Simulation summary

With r²SCAN, we obtain for BiAgO2 (C2/m, monoclinic) a closest interatomic contact involving bismuth of 2.134 Å.